compound & space group & system & method & remark & result \\
\hline
HfO2 & Pca21 & H-La pair (H_i–La_Hf), charge +1, spin 1/2, about C1 symmetry, nucleus: O with 3 Hf at 2.03 to 2.15 Å, 4.54 Å from the atom with the most spin & r2SCAN on HSE06 geometries & a lower, rearranged state exists; the electron may be partly the host's own & nuclear quadrupole coupling constant of ¹⁷O 1.27 MHz; spin density integrated over the atom's Voronoi cell 0.031 electrons \\
zircon-type HfSiO4 & - & Ti-N pair (Ti_Hf–N_O), charge 0, spin 1/2, about Cs symmetry, nucleus: O with 1 Si at 1.62 Å and 2 Hf at 2.11 to 2.26 Å, 2.84 Å from the atom with the most spin, mean of 2 alike & r2SCAN on HSE06 geometries & the sign means little, as η is near 1 & nuclear quadrupole coupling constant of ¹⁷O -2.56 MHz \\
α-Al2O3 & R-3c & Pd incorporated on the Al sublattice, charge -2, spin 1/2, about C1 symmetry, nucleus: O with 3 Al at 1.75 to 1.87 Å and 1 Pd at 2.13 Å, 2.13 Å from the atom with the most spin & r2SCAN on HSE06 geometries & - & nuclear quadrupole coupling constant of ¹⁷O 2.14 MHz; spin density integrated over the atom's Voronoi cell 0.017 electrons \\
ordered Hf0.5Zr0.5O2 & Pc & H-W pair (H_i–W_Hf), polar orthorhombic phase, Hf and Zr in alternate (001) planes, charge -1, spin 1, about C1 symmetry, nucleus: O with 1 W at 2.14 Å, 2 Zr at 2.14 to 2.23 Å and 1 Hf at 2.28 Å, 2.14 Å from the atom with the most spin & r2SCAN on HSE06 geometries & - & nuclear quadrupole coupling constant of ¹⁷O -1.61 MHz; spin density integrated over the atom's Voronoi cell 0.087 electrons \\
sinoite (Si2N2O) & - & B-B pair (B_Si–B_Si), charge -1, spin 1/2, about C1 symmetry, nucleus: O with 2 Si at 1.62 to 1.63 Å, 2.82 Å from the atom with the most spin & r2SCAN on HSE06 geometries & - & nuclear quadrupole coupling constant of ¹⁷O -5.25 MHz; spin density integrated over the atom's Voronoi cell 0.018 electrons \\
baddeleyite (ZrO2) & - & F-Al pair (F_O–Al_Zr), charge +1, spin 1/2, on the O site with 3 Zr at a mean 2.09 Å, about C1 symmetry, nucleus: O with 3 Zr at 2.05 to 2.17 Å, 2.74 Å from the atom with the most spin & r2SCAN on HSE06 geometries & a lower, rearranged state exists & nuclear quadrupole coupling constant of ¹⁷O -0.68 MHz; spin density integrated over the atom's Voronoi cell 0.061 electrons \\
C-type Y2O3 & - & Si-N pair (Si_Y–N_O), charge -1, spin 1/2, on the Y site with 6 O at a mean 2.28 Å, about C1 symmetry, nucleus: O with 4 Y at 2.21 to 2.30 Å, 4.17 Å from the atom with the most spin & DD-PBE0 on HSE06 geometries & this charge is never the stable one; the sign means little, as η is near 1 & nuclear quadrupole coupling constant of ¹⁷O 0.80 MHz \\